Calculated properties

| crystal | space group | system | functional | remark | result |
|---|---|---|---|---|---|
| Ti2In | Cmcm | - | DFT (LDA) | - | near-Fermi-level density of states (DOS, window half-width ≈ 0.2 eV) 1.100 states/eV per atom |
| MgZn7O8 | P3m1 | +3% biaxial strain in the (0001) plane, other dimensions held | DFT-r2SCAN | - | calculated minimum vertical band gap 1.464 eV |
| Zr4Ti2O3 | C2/m | - | DFT-PBEsol | - | heat of formation -1.8 eV/atom |
| CdZnPb2As4 | I-4 | - | DFT-PBEsol | - | atomic volume 28 Å³/atom |
| Fe3PdP | Pm-3m | - | MS-PBEl | - | net spin moment 1.6 μB per atom |
| BaIrPdO6 | P312 | - | DFT-PBEsol | doubtful: two programs disagree under PBEsol | near-Fermi-level density of states (DOS, window half-width ≈ 0.2 eV) 0.483 states/eV per atom |
| HfTiWPd | P4mm | keeping the HfTiNbPd lattice | DFT-r2SCAN | - | near-Fermi-level density of states (DOS, window half-width ≈ 0.2 eV) 0.672 states/eV per atom; mean magnitude of the group velocity on the Fermi surface 4.128 10⁵ m/s; orientationally averaged unscreened plasma frequency 4.561 eV; intraband plasma frequency ωp (E ∥ ab) 5.013 eV; intraband plasma energy for polarisation parallel to the c axis 3.482 eV; mean ρ0 × λ over crystal directions 11.65 10⁻¹⁶ Ω m² |
| Ti3N2 | R-3m | on the lattice of Hf3N2 | revTPSS | - | near-Fermi-level density of states (DOS, window half-width ≈ 0.2 eV) 0.610 states/eV per atom |
| CdSiF6 | R-3 | on the lattice of HgSiF6 | DFT-r2SCAN | - | calculated band gap Eg 5.9 eV |
| ordered SnS1.25Te0.75 | P3m1 | - | rVV10 | - | incompressibility 33 GPa |
| ordered WGe0.5Si1.5 | P4/nmm | - | PET-OMAD-S (machine-learned potential) | - | atomic volume 14 Å³/atom |
| CaCu2Zn3 | P6/mmm | - | GAM | - | atomic volume 18 Å³/atom |